Calculated properties

| Compound | Method | Ea relative to separately adsorbed reactants [eV] |
|---|---|---|
| conversion of surface-bound cyclo[CH(O)CHCH2CH2CHCH] to cyclo[CH(O)CHCHCH2CHCH] by O adatoms, with OH* as co-product, on Ir(100) | RPBE//rev-vdW-DF2 | 1.16 |